DFT results

Formula; Symmetry; System; measured; Method; Remark; Result
hexagonal gadolinium(III) hydride; P-3c1, #165; neutral missing Gd atom (v(Gd)), Gd-rich limit, 24-atom supercell; -; DFT (r2SCAN); doubtful: it includes the strain energy of another functional's geometry; defect formation energy 7.36 eV
vanadium titanium molybdenum sulfide V2TiMoS8; Pmm2, #25; neutral Mo antisite on the vanadium site (Mo(V)) (site 1 of 2), simulation box of 24 atoms; -; r2SCAN+D3(BJ); -; "density of states within about 0.4 eV of the Fermi level 0.353 states/eV per atom; spin polarisation near the Fermi level -3.78 %; net spin moment of the cell 4.171 μB; largest spin moment on one atom 0.999 μB"
tantalum iridium silicide TaIrSi; Pnma, #62; (110) slab, d_slab = 8.1 Å; -; DFT (LDA); -; work function 4.43 eV
orthorhombic molybdenum hemicarbide; -; -; formation enthalpy = -52.3 kJ/mol (orthorhombic, 298 K); DFT (r2SCAN); -; energy of formation -0.17 eV/atom
PbCd3Se3S; Cm, #8; -; -; DFT-PBEsol; -; volume 27.8 Å³/atom
magnesium cadmium mercury selenide Mg2CdHgSe4; Cm, #8; (010) slab, d_slab = 10.7 Å; -; hybrid DFT (HSE06); -; calculated band gap 2.45 eV
γ-CuTi-type TiAg; -; Ag-site Cd (Cd(Ag)), 1 in every 16 substituted; -; DFT (r2SCAN); -; substitution energy -0.09 eV
CsHF; C2/m, #12; F-site O (O(F)), 1 in every 8 substituted; -; DFT-PBEsol; -; substitution energy 2.50 eV
EuAg4In8; C2/m; Li substituting for Ag, 1 in 8; -; DFT-PBEsol; -; "lattice constant a 11.46 Å; lattice constant b 9.900 Å; lattice constant c 5.784 Å; mean distance from the doped site to its 10 nearest neighbours 2.912 Å; change in volume per atom -0.525 %"
intermetallic BaZn2Bi2; I4/mmm, #139; -; -; hybrid DFT (HSE06); -; calculated band gap 0.00 eV
Sc6Te2Se; C2/m; (010) surface, 7.6 Å film; -; SCAN+rVV10; doubtful: it includes the strain energy of another functional's geometry; surface energy 1.29 J/m2
intermetallic CrPt5; -; (010) surface slab, around 12 angstroms thick, outermost platinum swapped out for nickel; -; DFT-PBEsol; -; work function 4.70 eV
Li6TaNb4VCo6Al6; P1, #1; -; -; hybrid DFT (HSE06); -; energy of mixing from Li3TaNb2Co3Al3 and Li3Nb2VCo3Al3 in the Cc structure 1.397 meV/atom
NbW3S7Te; P3m1; neutral S vacancy (site 1 of 7), 36-atom cell; -; r2SCAN+SOC; -; density of states within about 0.4 eV of the Fermi level 0.237 states/eV per atom
intermetallic Cr5Co; Cmmm, #65; -; -; MEAM (force field); -; lowest optical phonon at the zone centre (negative if imaginary) 93.99 cm⁻¹
wurtzite ZnS; P63mc; Nb substituting for Zn, 1 in 18; undoped ZnS (2H, P63mc): band gap = 3.91 eV (2 K, gap at Gamma); DFT-PBEsol; -; "calculated widest gap near the Fermi level 1.557 eV; calculated gap between filled and empty levels 0.000 eV"
Nb3Mo2Ru; Cmmm; -; -; hybrid DFT (HSE06); -; density of states within about 0.4 eV of the Fermi level 0.444 states/eV per atom
SrLa5Au6; C2/m; Ga substituting for Au (next to 6 Au, 6 La and 2 Sr), 1 in 18; -; DFT-PBEsol; doubtful; substitution energy 0.39 eV
stannite Cu2HgSnSe4; I-42m, #121; Cu-site Zr (Zr(Cu)), 25% Zr-doped; undoped Cu2HgSnSe4 (tetragonal, I-42m): band gap = 0.17 eV; hybrid DFT (HSE06); -; "calculated widest gap near the Fermi level 0.757 eV; calculated gap between filled and empty levels 0.000 eV"
Pb4S3Se; P21/m, #11; -; -; N12-SX; -; calculated smallest direct gap 1.012 eV
intermetallic Sr2RhGa; R3m, #160; (11-20) slab, d_slab = 10.7 Å; -; hybrid DFT (HSE06); -; calculated band gap 0.00 eV
intermetallic LaNiCuGa; R3m, #160; (11-20) slab, d_slab = 10.5 Å; -; DFT (LDA); doubtful: it includes the strain energy of another functional's geometry; surface energy 1.46 J/m2
K2NiF4-type Ba2ZrO4; -; Ba-site Cs (Cs(Ba)), 1 in every 10 substituted; -; HSE12; -; "calculated widest gap near the Fermi level 4.255 eV; calculated gap between filled and empty levels 0.687 eV; largest spin moment on one atom 0.579 μB"
Al5As3Sb2; Cm, #8; -; -; PBEsol+D3; -; calculated band gap 1.03 eV